Calculated properties

Q: What does Stillinger-Weber (force field) give for CdZn3S2Te2 [Amm2] (Ima2 order)?
A: The ΔE vs. Cmm2 order is 1.229 meV/atom.